r2SCAN predicts that Rh<sub>6</sub>Pt (space group #12) has a V/N of 14 Å³/atom. r2SCAN gives Na2HfTe3O12 (space group R-3m) a V/N of 15 Å³/atom.